DFT results

PBE0@PBE gives a two-dimensional crystal of InGaSeTe (strained -1.2% along both in-plane axes) (remark: doubtful) an ionization energy of 5.4 eV.
LDA gives SnHfMoSe6 [P3m1, no. 156] (remark: doubtful: it includes the strain energy of another functional's geometry) an E_form of -0.6 eV per atom.